Simulation summary

| compound | case | theory | remark | result |
|---|---|---|---|---|
| a P vacancy with added F near the interface of Al2O3 on In-terminated InP(001) | 2.0 Å into the InP from interface 1, the upper cation-terminated (001) face of InP against Al2O3 | DFT-r2SCAN | one site in one model; a metastable level in HSE06; includes a wider rearrangement of the stack; its depth differs with its charge; the same calculation in HSE06 missed its lab check | transition level above valence band of InP (+2/+1) 0.38 eV |
| interstitial H near the interface of HfO2 on In-terminated InP(001) | 4.3 Å into the amorphous HfO2 from interface 1, the upper cation-terminated (001) face of InP against HfO2, bonded to 1 O at charge +1, bonded to 3 Hf at charge -1 | HISS | one site in one model; one charge is only metastable; includes a wider rearrangement of the stack; its depth differs with its charge; the same calculation in HSE06 missed its lab check | transition level above valence band of InP (+1/-1) 2.23 eV |